First-principles data

Compound & Symmetry & Case & Functional & Remark & Result \\
\hline
Zr4Ag & I4/mmm & (101) surface, 9.4 Å film & rev-vdW-DF2 & - & D(E) averaged from about 0.2 eV below to about 0.2 eV above EF 1.268 states/eV per atom \\
Cu2Hf3Rh & P4/mmm & (110) facet, t_film = 9.2 Å & HSE12 & - & D(E) averaged from about 0.2 eV below to about 0.2 eV above EF 0.576 states/eV per atom \\
Hf6Ti2Zr & P6/mmm & (10-10) facet, t_film = 8.4 Å & optB88-vdW & - & D(E) averaged from about 0.2 eV below to about 0.2 eV above EF 1.194 states/eV per atom \\
Au3Sb2 & Pbam & - & r²SCAN+SOC & doubtful & D(E) averaged from about 0.2 eV below to about 0.2 eV above EF 0.342 states/eV per atom \\
BaVN3 & Cmcm & (100) surface, 4.2 Å film & DFT-PBEsol & doubtful: the average over energy may be far from the value at the Fermi level itself, and can even change the other way & D(E) averaged from about 0.2 eV below to about 0.2 eV above EF 0.328 states/eV per atom \\
RhSn4 & P4/nbm & - & MS0 & - & D(E) averaged from about 0.2 eV below to about 0.2 eV above EF 0.348 states/eV per atom \\
Au2InZn2 & I4/mmm & (101) facet, t_film = 10.7 Å & DFT-PBEsol & - & D(E) averaged from about 0.2 eV below to about 0.2 eV above EF 0.280 states/eV per atom \\
Hf2CSb & R-3m & (11-20) surface, 6.8 Å film & DFT-HSE06 & - & D(E) averaged from about 0.2 eV below to about 0.2 eV above EF 0.352 states/eV per atom \\
AgTe8V4 & F-43m & (001) facet, t_film = 16.3 Å & DFT (LDA) & - & D(E) averaged from about 0.2 eV below to about 0.2 eV above EF 0.637 states/eV per atom; spin polarization ratio near the Fermi energy 47.22 %; largest single-site spin moment (m_max) 1.577 μ_B \\
Ge2NiRuTi2 & Pmn2_1 & (100) facet, t_film = 5.7 Å & DFT-r2SCAN & doubtful: the cells may differ in a second way, such as a distortion that only some of them made, so their differences needn't come from the stated change & D(E) averaged from about 0.2 eV below to about 0.2 eV above EF 0.534 states/eV per atom \\
AuCu2Zn & I-4m2 & - & WC & - & D(E) averaged from about 0.2 eV below to about 0.2 eV above EF 0.296 states/eV per atom; Fermi velocity averaged over the Fermi surface 11.05 10⁵ m/s \\
PtV2S6 & C2/m & sheet, 2 layers & r²SCAN+D3(BJ) & - & D(E) averaged from about 0.2 eV below to about 0.2 eV above EF 0.178 states/eV per atom \\
F6HgNaRb2 & I4/m & - & vdW-DF3-opt2 & - & D(E) averaged from about 0.2 eV below to about 0.2 eV above EF 0.794 states/eV per atom \\
CoCu3Sc4 & P4/mmm & - & DFT-HSE06 & - & D(E) averaged from about 0.2 eV below to about 0.2 eV above EF 0.500 states/eV per atom; spin polarization ratio near the Fermi energy 9.02 %; largest single-site spin moment (m_max) 1.556 μ_B \\
Ni3RhSi2 & Pmc2_1 & (010) facet, t_film = 20.7 Å & DFT-r2SCAN & - & D(E) averaged from about 0.2 eV below to about 0.2 eV above EF 0.286 states/eV per atom \\
Mn8N & - & slab cut parallel to the (111) plane, ~8 Å thick, outermost Mn replaced by Ni & DFT-r2SCAN & - & D(E) averaged from about 0.2 eV below to about 0.2 eV above EF 0.595 states/eV per atom; spin polarization ratio near the Fermi energy -13.92 %; largest single-site spin moment (m_max) 3.442 μ_B \\
CoRuY2 & - & slab cut parallel to the (110) plane, ~7 Å thick, outermost Co replaced by Cu & DFT-HSE06 & - & D(E) averaged from about 0.2 eV below to about 0.2 eV above EF 0.569 states/eV per atom \\
Mg6AuGa & I4/mmm & (100) surface, 12.3 Å film & AM05 & - & D(E) averaged from about 0.2 eV below to about 0.2 eV above EF 0.354 states/eV per atom \\
In3Sc2Sr & P4/mmm & (101) facet, t_film = 3.5 Å & DFT-PBEsol & - & D(E) averaged from about 0.2 eV below to about 0.2 eV above EF 1.527 states/eV per atom \\
AgMgSc4Zn2 & R-3m & (11-20) facet, t_film = 7.2 Å & HSEsol & - & D(E) averaged from about 0.2 eV below to about 0.2 eV above EF 0.809 states/eV per atom \\
AlLuPd & P-62m & (10-10) facet, t_film = 18.6 Å & DFT-HSE06 & - & D(E) averaged from about 0.2 eV below to about 0.2 eV above EF 0.511 states/eV per atom \\
LaRhPdSbAs & - & (100) film, about 9 Å thick (on the ordered crystal's own axes) & DFT-PBEsol & - & D(E) averaged from about 0.2 eV below to about 0.2 eV above EF 0.620 states/eV per atom \\
Au5Ag4Ge & P4/mmm & (101) surface, 11.4 Å film & DFT-r2SCAN & - & D(E) averaged from about 0.2 eV below to about 0.2 eV above EF 0.311 states/eV per atom \\
ordered Ta0.2Nb0.8Ru & P4/m & (101) facet, t_film = 11.2 Å & DFT-r2SCAN & - & D(E) averaged from about 0.2 eV below to about 0.2 eV above EF 0.748 states/eV per atom \\
AgCu4Zn5 & P4/mmm & (110) surface, 4.0 Å film & SG4 & doubtful & D(E) averaged from about 0.2 eV below to about 0.2 eV above EF 0.339 states/eV per atom \\
GaHf2Zn2 & Cmmm & - & SCAN+rVV10 & - & D(E) averaged from about 0.2 eV below to about 0.2 eV above EF 0.422 states/eV per atom \\
ZrV2Te6 & C2/m & sheet, 2 layers & DFT (LDA) & doubtful: the cells may differ in a second way, such as a distortion that only some of them made, so their differences needn't come from the stated change & D(E) averaged from about 0.2 eV below to about 0.2 eV above EF 0.676 states/eV per atom; spin polarization ratio near the Fermi energy 47.15 %; largest single-site spin moment (m_max) 1.166 μ_B \\
LaRhSi2 & P2_1/m & (010) facet, t_film = 8.2 Å & DFT-r2SCAN & - & D(E) averaged from about 0.2 eV below to about 0.2 eV above EF 0.561 states/eV per atom \\
Mg4PdZn2 & R-3m & (0001) facet, t_film = 21.6 Å & DFT (LDA) & - & D(E) averaged from about 0.2 eV below to about 0.2 eV above EF 0.373 states/eV per atom \\
Y3AuAl3Si2 & P-62m & - & DFT-PBEsol & - & D(E) averaged from about 0.2 eV below to about 0.2 eV above EF 0.507 states/eV per atom; polycrystalline shear modulus in the Voigt-Reuss-Hill approximation 53.87 GPa; VRH-averaged elastic modulus E 136.1 GPa; C11 142.3 GPa; C12 72.67 GPa; C13 63.59 GPa \\
GeTaTi & I4/mmm & (001) facet, t_film = 14.1 Å & DFT-PBEsol & - & D(E) averaged from about 0.2 eV below to about 0.2 eV above EF 0.713 states/eV per atom \\
ScSiZr & P4/nmm & (100) facet, t_film = 4.0 Å & SOGGA & - & D(E) averaged from about 0.2 eV below to about 0.2 eV above EF 1.682 states/eV per atom \\